r²SCAN+rVV10//rev-vdW-DF2 run on Si₂H₆ on Ir(211) with 1.6 hfac nm⁻² preadsorbed, 1.82 nm² cell, hfac: hexafluoroacetylacetonate (remark: the same calculation in rev-vdW-DF2 missed its lab check on clean surfaces; it may split as it lands) finished: adsorption energy (negative if bound) = -0.49 eV
r²SCAN+rVV10//rev-vdW-DF2 run on Mo((CH3)3CN)2(N(CH3)2)2 adsorbed on Mo(321) precovered with 5.4 CH3 per nm², 1.67 nm² cell (remark: the same calculation in rev-vdW-DF2 missed its lab check on clean surfaces; the layer rearranges into a higher form than its reference, and a lower one may exist; an adsorbed state may be short-lived; the search may have missed a lower arrangement of the layer) finished: adsorption energy (negative if bound) = -2.29 eV, change in adsorption energy from the clean surface (positive if weaker) = 3.02 eV
r²SCAN+rVV10 run on W(CO)6 adsorbed on α-cristobalite SiO2(101) with 4.9 F per nm², coverage 0.61 per nm², intact (remark: not checked against measurements) finished: adsorption energy (negative if bound) = -0.53 eV